Simulation summary

crystal	system	method	remark	result
polar o-phase (Pca21) Hf0.5Zr0.5O2 (100) film with 6 layers of metal ions and vacuum on both sides	Ps along c, interleaved Hf and Zr atomic layers, double-sided H2O adsorption, 4 per side per 26 Å² cell	r2SCAN+rVV10	not checked against measurements; some molecules are loosely bound and turn easily; sensitive to the arrangement of H	E_vac(P+ face) − E_vac(P− face) -0.27 eV; ionisation energy change ΔIE from the bare film (bulk band-edge reference, two-face average) -2.21 eV
polar o-phase (Pca21) HfO2 (111) film with 5 layers of metal ions and vacuum on both sides	polar axis along c, 2 O replaced by NH on each surface per 45 Å² cell	r2SCAN+rVV10	not checked against measurements; sensitive to the arrangement of H	E_vac(P+ face) − E_vac(P− face) -1.49 eV; ionisation energy change ΔIE from the bare film (bulk band-edge reference, two-face average) -1.34 eV
polar o-phase (Pca21) ZrO2 (001) film with 4 layers of metal ions and vacuum on both sides	polar axis: c, cell area: 27 Å², adsorbed H2O: 2 per face, H⁺ moved from positive to negative face: 1	LDA on r2SCAN+rVV10 geometries	not checked against measurements; sensitive to the arrangement of H	E_vac(P+ face) − E_vac(P− face) 0.37 eV